Q: What does r²SCAN give for Sr₂PtCu₃Sb₄ [P4̄m2]?
A: The absorption of a small sphere in water (400 to 700 nm) is 18 μm²/μm³ and the absorption of a small sphere in water (700 to 1350 nm) is 9.5 μm²/μm³.

Q: What does r²SCAN give for LaPdZnSi2 [I-4m2]?
A: The plasma frequency is 4.29 eV, the rms Fermi velocity is 7.28 ×10⁵ m/s, the resistivity times mean free path is 20.0 ×10⁻¹⁶ Ω m², the lowest plasma frequency is 3.92 eV, the highest plasma frequency is 4.46 eV and the resistivity times mean free path along best axis is 19.8 ×10⁻¹⁶ Ω m².